{"formula": "adsorbed aluminum cluster of 4 atoms on the clean W-terminated WC(0001) surface", "case": "unreacted with the surface", "xc": "r2SCAN+rVV10", "remark": "this method missed its lab check; a larger cell may hold a lower, longer shape", "energy of the heaped or upright form less the flat-lying form [eV]": 1.69}
{"formula": "β-gallium(III) oxide", "case": "(C_O + Hᵢ) complex, charge +1, on the O site with 3 Ga at 1.84 to 1.94 Å, atom: C with 1 O at 1.61 Å and 3 Ga at 1.93 to 1.98 Å, part of the defect", "xc": "r2SCAN ΔSCF", "remark": "such values missed their lab check", "initial-state component of the C 1s XPS chemical shift, referenced to the carbon interstitial in the +4 charge state [eV]": -6.98}
{"formula": "ZrSi2-type hafnium disilicide", "xc": "LAK", "remark": "not checked against measurements", "areal ballistic conductance for transport normal to the (001) plane [×10¹⁵ S/m²]": 0.424, "areal ballistic conductance for transport normal to the (100) plane [×10¹⁵ S/m²]": 0.367, "areal ballistic conductance for transport normal to the (010) plane [×10¹⁵ S/m²]": 0.224, "areal ballistic conductance for transport normal to the (110) plane [×10¹⁵ S/m²]": 0.362, "areal ballistic conductance for transport normal to the (101) plane [×10¹⁵ S/m²]": 0.391, "areal ballistic conductance for transport normal to the (011) plane [×10¹⁵ S/m²]": 0.416}
{"formula": "NbF₅ on clean Cu(111)", "case": "molecular adsorption, coverage 1.14 nm⁻²", "xc": "r2SCAN+rVV10", "Bader charge on the adsorbate (net, positive for electron loss) [e]": -0.27, "Δφ upon adsorption [eV]": 0.23}
{"formula": "surface reaction Si₃H₈(a) → SiH₃SiH₂(a) + SiH₃(a) on NiSi(010) terminated by both Ni and Si atoms (cell with b < a < c)", "xc": "optB88-vdW//rev-vdW-DF2", "remark": "not checked against measurements; an adsorbate has partly split; a pose with a barely broken bond is lower", "reaction energy E_rxn, non-interacting separate adsorbates [eV]": -0.55}
{"formula": "amorphous In-Zn oxide (In:Zn = 1:5)", "case": "O atom (bonded to 4 Zn; 2.08 Å from the defect) at interstitial H (charge +1; as a hydroxyl; nearest metals Zn at 2.4 Å, Zn at 2.5 Å, Zn at 2.6 Å, Zn at 2.6 Å and Zn at 2.7 Å)", "xc": "LAK on r2SCAN geometries", "remark": "such values missed their lab check; a learned potential made the glass; includes a lasting rearrangement of the glass", "C_Q(¹⁷O) [MHz]": 2.45}
{"formula": "CNH(a) → NH(a) + C(a), TaSi₂(10-12), Si termination", "xc": "rev-vdW-DF2", "remark": "not checked against measurements; the surface itself rearranges", "reaction energy E_rxn, non-interacting separate adsorbates [eV]": -0.50}
{"formula": "gaseous CH3F", "xc": "PBE0-D3(BJ)", "permanent electric dipole moment [D]": 1.78, "ε_HOMO [eV]": -9.87, "calculated ΔE_HOMO-LUMO [eV]": 9.78, "ZPE [kJ mol⁻¹]": 103.2, "entropy at 298 K and standard pressure [J/(mol K)]": 223, "harmonic vibrational frequency of the most intense IR band [cm⁻¹]": 1090}
{"formula": "Si₀.₅Ge₀.₅(001)-(2×1), clean surface", "case": "reaction SiH4(g) → SiH3* + H* (dissociative adsorption) at the two atoms of one dimer (bare Si and bare Si), surface cell area 2.46 nm²", "xc": "transition-state theory on rev-vdW-DF2//r2SCAN+rVV10", "remark": "r2SCAN+rVV10 missed its lab check on barriers; one random arrangement of the alloy", "lg(r/s⁻¹) per free surface site, gas → TS, 1 Torr, 400 °C": 2.1, "lg(r/s⁻¹) per free surface site, gas → TS, 1 Torr, 600 °C": 2.3, "lg(r/s⁻¹) per free surface site, gas → TS, 1 Torr, 800 °C": 2.5, "lg(r/s⁻¹) per free surface site, gas → TS, 1 Torr, 1000 °C": 2.6, "lg(k/s⁻¹), adsorbed state → TS, at 400 °C": 8.8, "lg(k/s⁻¹), adsorbed state → TS, at 600 °C": 9.6}
{"formula": "4H-SiC (P63mc) with Ge on 1.56% of the C sites (7.6×10²⁰ cm⁻³)", "case": "periodic array of neutral dopants, site beside 4 Si (quasi-cubic), at the undoped r2SCAN lattice, site symmetry 3m, no spin-orbit coupling", "xc": "HSE06 on r2SCAN geometries", "remark": "not checked against measurements", "calculated EC − EV of the undoped host [eV]": 3.136}
{"formula": "germanium", "case": "Ru_Ge center, electrically neutral", "xc": "PBEsol", "remark": "from a small supercell, whose images affect the defect strongly", "Ru–Ge distance to the 4 nearest Ge neighbors [Å]": 2.37}
{"formula": "the gas-phase oxidative addition Co(CO)3 + NH3 → CoH(NH2)(CO)3", "xc": "ωB97M-V//ωB97X-D3(BJ)", "quantum tunnelling correction factor at 100 °C from the Eckart model for the highest transition state": 2, "quantum tunnelling correction factor at 200 °C from the Eckart model for the highest transition state": 1.5, "quantum tunnelling correction factor at 300 °C from the Eckart model for the highest transition state": 1.3, "quantum tunnelling correction factor at 400 °C from the Eckart model for the highest transition state": 1.2}
{"formula": "Si (Fd-3m) with Bi on 1.56% of the Si sites (7.7×10²⁰ cm⁻³)", "case": "periodic array of neutral dopants, at the undoped r2SCAN lattice, no spin-orbit coupling", "xc": "r2SCAN", "remark": "not checked against measurements", "M_rms·V_cell for dopant scattering of electrons (q = 0.58 Å⁻¹, states 0.04 eV from Ec) [eV Å³]": 40}
{"formula": "[HfCl₆]²⁻ in aqueous solution", "case": "S = 0 state in an octahedral environment", "xc": "B3LYP-D4/C-PCM with 12 explicit outer waters", "average bond distance r(Hf–Cl) [Å]": 2.494, "hydrogen-bond number NHB (donor: solute, acceptor: outer waters)": 0.00, "number of solute–outer water hydrogen bonds with the solute as acceptor": 7}
{"formula": "RuCp2 adsorbed on Ru(10-15) precovered with 1.8 (Cp) per nm²", "case": "1.69 nm² cell", "xc": "rev-vdW-DF2", "remark": "this method missed its lab check on clean surfaces", "adsorption energy E_ads (negative = bound) [eV]": -2.10}
{"formula": "dissociative electron attachment to gas-phase ZrClBr₃ yielding Cl⁻ and ZrBr₃", "xc": "PBE0-D3(BJ)//ωB97X-D3(BJ)", "remark": "not checked against measurements", "Eth (thermochemical, 0 K) [eV]": 1.33}